With DFT-r2SCAN, we obtain for hexagonal N6Nb5 (space group P63/mcm) a modulus of rigidity (G) of 164 GPa, a Young's modulus of 414 GPa, a ν of 0.26, a crystal density of 7.45 g/cm³, a K of 288 GPa and a universal anisotropic index of 0.02.